According to ωB97M-V//r²SCAN+rVV10, NEt3 adsorbed on bare monoclinic WO3(001) (undissociated, 0.92 molecules/nm²) has an adsorption energy, defined as E(adsorbate/surface) − E(surface) − E(free adsorbate) of -0.92 eV.

According to ωB97M-V//ωB97X-D3(BJ), the gas-phase dissociation MgMe⁺ → Mg⁺ + CH3 (remark: not checked against measurements) has a dissociation energy D_0 of 2.09 eV.

According to HSE06 (relaxed in HSE06), fluorine incorporated in place of oxygen in a low-density amorphous InGaZnO4 network (mass density 5.53 g/cm³) (original O coordination: 1 Ga at 1.90 Å, 2 Zn at 2.02 and 2.12 Å, 1 In at 2.11 Å, electron chemical potential at the CBM, referred to half a molecule each of F2 and O2) (remark: a learned potential made the glass; not checked against measurements; one site in one model; the ion has left its site, so it's more like an interstitial near a neutral vacancy; includes a lasting rearrangement of the glass) has an energy of formation for charge state -1 of -0.11 eV.

At the r²SCAN-D4//ωB97X-D3(BJ) level, the gas-phase dissociative ionization e⁻ + Si(nPr)F2 → Si(nPr)F⁺ + F + 2 e⁻ (remark: not checked against measurements) shows a thermodynamic threshold energy at 0 K of 13.44 eV.

According to HSE, N on O's site in amorphous In-Zn oxide (In:Zn = 2:1) (at an O site originally bonded to Zn at 2.07 Å, Zn at 2.10 Å, In at 2.17 Å, In at 2.32 Å) (remark: a learned potential made the glass; not checked against measurements, and a related check on crystals missed; one site in one model) has a transition level (+/-) above Ev of 1.52 eV.

At the rev-vdW-DF2 level, W(CO)6 adsorbed on the bare (111) facet of Ir (undissociated, 0.98 molecules/nm²) (remark: at best metastable, as a reacted form is lower in r2SCAN+rVV10) shows a closest bonding distance of adsorbate C to surface Ir of 1.96 Å.

At the harmonic transition-state theory on RPBE//rev-vdW-DF2 level, the reaction SiH3* → SiH2* + H* on Si-terminated tetragonal WSi2(112) (remark: no saddle, as the path falls straight to the products) shows a log10(k1/s⁻¹), forward step, T = 200 °C of 6.6, a log10(k1/s⁻¹), forward step, T = 300 °C of 7.5, a log10(k1/s⁻¹), forward step, T = 400 °C of 8.0 and a log10 of the site-normalized backward rate constant in s⁻¹ at unit coverages, 300 °C of 6.0.

According to RPBE//rev-vdW-DF2, Al(Me-amd)Cl adsorbed on Al/Rh-terminated RhAl(110) (Me-amd: N,N'-dimethylacetamidinate) (remark: the same calculation in rev-vdW-DF2 missed its lab check) has a formation energy w.r.t. Al(s) + CH4(g) + NH3(g) + HCl(g) + H2(g) of 2.51 eV.

At the PBE0-D3(BJ)//ωB97X-D3(BJ) level, the gas-phase dissociative electron attachment e⁻ + ZrCl3(Me-amd) → ZrCl2(Me-amd)⁻ + Cl (Me-amd: N,N'-dimethylacetamidinato) (remark: not checked against measurements; a ground state's spin is unsure) shows a thermodynamic threshold energy at 0 K of 4.28 eV.

At the rev-vdW-DF2 level, the band of the Hf-Cl stretch of Cl bonded to Hf (one mode per cell) at the reacting site after the step N-H* + HfCl4 → N-HfCl3* + HCl on saturated AlN(10-10) with one Al–NH2 bond per topmost Al and one N–H bond per topmost N (0.9 nm² supercell) (remark: not checked against measurements; the product may have lower forms; less sure, as it couples to atoms that were held) shows an IR intensity per cell from the dynamic dipole normal to the surface of 27 km/mol.

At the r²SCAN level, a vacancy of Zr in monoclinic ZrO2 (P21/c) (in its lowest form at each charge) (remark: not checked against measurements) shows a lowest eigenvalue of the elastic dipole tensor in charge state -4, with the Fermi level at the VBM (positive for lattice expansion) of 2.1 eV, an intermediate principal component of the defect elastic dipole in charge state -4, Fermi energy at the valence-band maximum, positive for a defect that expands the host of 8.1 eV and a largest principal value of the elastic dipole tensor in charge state -4 with the Fermi level at the VBM (positive for lattice expansion) of 21.2 eV.

At the DFT-LDA level, anatase TiO2 co-doped with 1 Zn and 1 W on Ti sites per 8 formula units (space group P-42m, lowest-energy configuration sampled, fully relaxed at zero pressure, a ≤ b in the parent anatase frame) (remark: the same calculation in PBEsol on the r2SCAN+rVV10 structure missed its lab check) shows a high-frequency dielectric constant along a of 6.56, a clamped-ion permittivity along the b axis of 6.56 and a high-frequency relative permittivity parallel to the c axis of 5.93.

At the RPBE//PBE0-D3(BJ) level, the gas-phase reaction Al(N(CH3)2)F2 → Al(CH3NCH2)F + HF (remark: not checked against measurements) shows a reaction enthalpy at 298 K of 323.9 kJ/mol.

According to transition-state theory on rev-vdW-DF2//r²SCAN+rVV10, bis(ethylcyclopentadienyl)ruthenium adsorbed on a full inhibitor layer of dichlorodimethylsilane (bound by SiMe2Cl2 → SiC2H6Cl* + Cl*; 1.7 per nm²) on clean TiN(100) (1.78 nm² supercell, gas pressure 10 Pa) (remark: not checked against measurements; with estimated vibrations) has a log10 of the equilibrium site occupancy (fraction of sites) by the intact molecule at 250 °C, neglecting reactions of -7.2.

According to DLPNO-CCSD(T)/CBS//B3LYP-D4 plus ωB97M-V/SMD solvation with no outer waters, the reaction of [TaO(OH)4(H2O)]⁻ with H2O2 in water to give [Ta(O2)(OH)4(H2O)]⁻ and H2O (ligand, in any protonation state: peroxide) (remark: not checked against measurements, and ωB97M-V/SMD's mean absolute error on binding constants is 8.1 log units) has a base-10 logarithm of the equilibrium constant at 25 °C of 5.6.

According to ωB97M(2) with measured sublimation enthalpies and rev-vdW-DF2's formation energy of the solid, the reaction 2 TaBr5(g) + 11 Al(CH3)3(g) → Ta2Al(s) + 10 Al(CH3)2Br(g) + 13 CH3(g) (remark: the same calculation in ωB97M-V missed its lab check) has an enthalpy change of the reaction at 298 K of 17.39 eV.

According to ωB97M-V//ωB97X-D3(BJ), the gas-phase dissociation AlMe2(OCH2CF3)⁻ → AlMe(OCH2CF3) + CH3⁻ (remark: not checked against measurements) has a dissociation energy D_0 of 3.71 eV.

At the r²SCAN level, O_i migration in RuSi (Pm-3m) (at the highest-energy saddle point for 3D diffusion, O coordinated by 1 Si and 2 Ru) shows an energy ħω of the lower of the two O modes transverse to the diffusion path (frozen lattice) of 75 meV and a higher vibrational energy ħω of O perpendicular to the migration path (host atoms fixed) of 94 meV.

At the r²SCAN+rVV10//rev-vdW-DF2 level, an adlayer of Al(CH3) on Al-terminated θ-CuAl2(001) (1.46 nm² cell) (remark: not checked against measurements; at best metastable in rev-vdW-DF2) shows an E_f per adsorbate at 10.9 nm⁻² (average, referenced to Al(s), CH4(g) and H2(g)) of 0.63 eV.

At the ωB97M-V/C-PCM//B3LYP-D4 level, the aqueous cleavage of the Si-Si bond of Si(OH)3-SiH3 (a cluster model of silicon) by water (2 further explicit waters, in pure water, associative path) (remark: this method missed its lab check; in ωB97M-V/SMD it lies below a neighboring minimum, so is no barrier from that side) shows a relative Gibbs free energy of TS1 (Si-O bond forming and 2 H transfers, 25 °C, separated reactants set to zero) of 102.0 kJ/mol, a relative free energy of the second transition structure (H transfer) at 25 °C, with the sum of the isolated reactants set to zero of 95.7 kJ/mol and a TS4 Gibbs energy ΔG referenced to the separate reactants at 25 °C (transfer of hydrogen) of 92.1 kJ/mol.

At the r²SCAN with HSE06 band edges level, W on the Li site in ferroelectric TaLiO3 (remark: a further charge may be stable) shows a most positive thermodynamically stable charge state of 5 e and a lowest stable charge state of -1 e.

According to r²SCAN + transition-state theory with a kT/h prefactor, a near-interface Si dangling bond backed by three Si, Si2N2O on Si(001) (1.0 Å into the Si from interface 2, total charge 0, reaction: Si-H → H in one of that atom's back bonds) (remark: one path at one site in one model; the same calculation in HSE06 missed its lab check) has a log10 of the ZPE-corrected forward rate constant in s⁻¹ at 125 °C of -6.9, a log10 of the ZPE-corrected forward rate constant in s⁻¹ at 400 °C of 1.4, a log10 of the ZPE-corrected reverse rate constant in s⁻¹ at 125 °C of 10.4 and a log10 of the ZPE-corrected reverse rate constant in s⁻¹ at 400 °C of 11.6.

At the PBE0-D4//rev-vdW-DF2 level, the sublimation 1/2 Ru2(C5H4Me)2(CO)4(s) → RuC8H7O2(g) (crystalline molecular solid, P21/c symmetry, primitive-cell Z = 2) (remark: the same calculation in rev-vdW-DF2 missed its lab check on differences between like compounds) shows a sublimation energy at 0 K without ZPE of 174.7 kJ/mol and a molar enthalpy of sublimation at T = 298 K, taken as the electronic sublimation energy minus 2RT of 169.8 kJ/mol.

According to RPBE, a regular Al-O bond near the interface of amorphous Al2O3 on amorphous SiO2 (0.6 Å into the amorphous Al2O3 from interface 1, total charge 0, reaction: Al-O + H2O → Al-OH + H-O) (remark: one path at one site in one model; the bonds that change differ from those named; an end point may not be fully relaxed; more than one step, with one saddle converged; not checked against measurements) has an energy of the transition state with respect to the neutral site plus free H2O of 1.00 eV.